Calculated properties

When the polar Pca2₁ phase of HfO₂ with 6.25 cat.% Lu and compensating vacancies on 1.56% of O sites ((001) epitaxial film, -2% biaxial strain, alloy modeled by one Hf₃₀Lu₂O₆₃ SQS, polarization reversal of 32 formula units along the lowest path found without constraints) is calculated with r²SCAN+rVV10 (remark: not checked against measurements; the path passes a structure below both polar states), the ferroelectric switching energy barrier is 29.9 meV per formula unit.